Simulation summary

According to HSE06 with spin-orbit coupling where it matters, LiSr6Ga6TaO18 [R-3] (carriers: electrons) has a mean electron effective mass of 0.42 electron masses. At the r2SCAN's bands fitted to HSE06's (with spin-orbit coupling) level, silver gold niobium telluride (AgAu2NbTe4) [P-42m, no. 111] (temperature: 900, bands: hse06, carriers: electrons, doping: 19) shows a band gap of the bands used, in HSE06 with spin-orbit coupling of 1.37 eV.